{"compound": "zinc-blende ZnS", "space_group": "F-43m", "system": "Pb on Zn's site, charge +2, atom: S with 3 Zn at 2.42 Å and 1 Pb at 2.52 Å, 2.5 Å from the defect", "method": "r2SCAN ΔSCF", "remark": "such values missed their lab check, which had only other elements", "initial-state part of the S 2p shift (relative to the perfect crystal) [eV]": 1.62}